We ran PET-OMat-S (machine-learned potential) on Al₂In₂NPAs₂ [Amm2] and found that its mixing energy relative to Al₄NPAs₂ and In₄NPAs₂ in the Amm2 structure is -15.47 meV atom⁻¹.
We ran HSE06 on AlIn3NPAs2 [Amm2] (remark: doubtful: it includes the strain energy of another functional's geometry) and found that its mixing energy relative to Al₄NPAs₂ and In₄NPAs₂ in the Amm2 structure is 77.13 meV atom⁻¹.